PBEsol run on NiAl [Pm-3m], Cr-for-Ni substitution finished: on-site magnetic moment of the Cr point defect, component along the net moment of the supercell = 2.10 μB
PBEsol run on TiSi2 [Fddd], Cr on Si's site, with a the shortest axis and c the longest (remark: it's magnetic in only some functionals) finished: on-site magnetic moment of the Cr point defect, component along the net moment of the supercell = 0.00 μB
PBEsol run on Ru [P63/mmc], Cr on Ru's site (remark: it's magnetic in only some functionals) finished: on-site magnetic moment of the Cr point defect, component along the net moment of the supercell = 0.00 μB
RPBE run on Al3Sc [Pm-3m], Cr on Sc's site finished: on-site magnetic moment of the Cr point defect, component along the net moment of the supercell = 2.76 μB